We ran DFT-HSE06 on P substituting for O in MgO (magnesium oxide) (μ_tot(q = +1) = 2 μB, μ_tot(q = 0) = 1 μB) (remark: such values missed their lab check) and found that its emission width at 0 K (hole capture at charge 0) is 0.58 eV. We ran r2SCAN (VASP) on nickel on a scandium site at an antiphase domain boundary lying on (111) in Al3Sc (scandium trialuminide) (Pm-3m, #221) (displacement vector 1/2[1-10]) (remark: not checked against measurements; the reference site may not be converged; a lower structure may be missing) and found that its segregation energy (on the site nearest the fault plane, negative if bound) is -0.562 eV and its change in the fault energy per 1% of sites (of the Sc sites, estimated for a dilute random solution) is -6.3 mJ/m². When C (carbon) (Fd-3m, #227) (isotropic in-plane tensile strain, (100) orientation, out-of-plane lattice spacing optimized) is calculated with DFT-r2SCAN, the in-plane normal stress (along [010], at the highest stress, positive in tension) is 115.2 GPa, the in-plane normal stress (perpendicular to [010] in the plane, at the highest stress, positive in tension) is 115.2 GPa, the shortest C-C distance (among the unstrained crystal's neighbours, at the highest stress) is 1.79 Å and the longest C-C distance (among the unstrained crystal's neighbours, at the highest stress) is 1.79 Å. We ran TASK on an O vacancy near the interface of amorphous HfO2 on amorphous InGaZn4O7 (0.9 Å into the amorphous InGaZn4O7 from interface 2, at a site bonded to 1 Hf + 1 In + 2 Zn) (remark: one site in one model; the same calculation in HSE06 missed its lab check) and found that its transition level above valence band of amorphous InGaZn4O7 (+1/0) is 1.03 eV. We ran r2SCAN + transition-state theory with a kT/h prefactor on an N vacancy near the interface of SiO2 on GaN(1-100) (1.7 Å into the GaN from interface 1, total charge +2, reaction: H in the N vacancy → the vacancy + H on a nearby anion) (remark: one path at one site in one model; may include a change elsewhere in the stack; not checked against measurements) and found that its log10 of the zero-point-corrected forward rate per second (at 125 °C) is -7.9, its log10 of the zero-point-corrected forward rate per second (at 400 °C) is 0.8, its log10 of the zero-point-corrected reverse rate per second (at 125 °C) is -5.2 and its log10 of the zero-point-corrected reverse rate per second (at 400 °C) is 2.4. When an O atom (in a molecule with no bond to the surface; bonded to H and P) of intact adsorbed BuPO3H2 on OH-terminated amorphous SiO2 (4.1 OH nm⁻²) (surface coverage 0.69 nm⁻²) is calculated with PBEsol ΔSCF on r2SCAN+rVV10 geometries (remark: not checked against measurements; one small patch, and a learned potential made the glass; the surface is metastable, as it has a lower form), the core-level O 1s binding-energy shift (relative to O bonded to H and P in gaseous BuPO3H2) is 0.01 eV. We ran r2SCAN+rVV10 on bare tetragonal W2N(001), of the β-Mo2N type (1.46 nm² surface unit cell) (remark: the slab has a lower form) and found that its work function is 3.89 eV. When an O atom (bonded to 1 Ga and 3 Zn; 2.98 Å from the defect) at an O vacancy (charge 0; the missing O was bonded to 2 Ga and 1 Zn; nearest metals In at 2.1 Å, Zn at 2.1 Å, Ga at 2.2 Å, Ga at 2.9 Å and In at 3.2 Å) in amorphous InGaZnO4 is calculated with DFT-r2SCAN (remark: not checked against measurements; a learned potential made the glass; with the core hole its sign may differ), the initial-state O 1s binding-energy shift (relative to its element's mean in the defect-free film) is 0.41 eV and the initial-state O 1s binding-energy shift (relative to the same atom without the defect) is 0.15 eV. We ran LAK on r2SCAN geometries on an O atom (bonded to 3 Ga at 1.83 to 1.93 Å) in amorphous-phase Ga2O3 (pristine, quenched model 3) (remark: such values missed their lab check; a learned potential made the glass) and found that its quadrupole coupling C_Q of ¹⁷O is 5.19 MHz. We ran CCSD(T)//ωB97X-D3(BJ) on gaseous InH(NMe2) (name: (dimethylamido)hydridoindium) (remark: not checked against measurements) and found that its vertical ionization energy is 7.54 eV, its adiabatic ionization energy is 6.48 eV, its vertical electron affinity is 1.18 eV, its adiabatic electron affinity is 1.69 eV and its anion vertical detachment energy is 1.96 eV. When the (10-10) 180° domain wall in wurtzite InN (zigzag polarity-inversion boundary (IDB*), +2% strain along both axes perpendicular to the polar axis) is calculated with r2SCAN+rVV10 (remark: not checked against measurements; one structure has almost no gap), the wall energy is 200 mJ/m² and the barrier for the whole wall to move one step is 280.9 mJ/m². When e + GaBr3(CO) → CO + GaBr3+ + 2e (dissociative ionization, gas phase) is calculated with r2SCAN-D4//ωB97X-D3(BJ) (remark: not checked against measurements), the thermochemical threshold energy at 0 K is 10.51 eV.